First-principles data

tetragonal beryllium silver tin telluride (BeAg2SnTe4) (I-42m) | HSE06 hybrid DFT (remark: doubtful: it includes the strain energy of another functional's geometry) | E_form: -0.3 eV atom⁻¹
AgScAu2Si2 (Amm2) | HSE03 | electronic DOS in a window of about ±0.4 eV centered on the Fermi energy: 0.220 states/eV per atom
tetragonal Pd-Au-Zn compound Pd2AuZn3 (P4/mmm), pressurized to 5 GPa | DFT (PBEsol) | volume: 14 Å^3/atom
triclinic Ag2LiInBr2Cl4 (P1) | r²SCAN0 | theoretical min. direct gap: 4.096 eV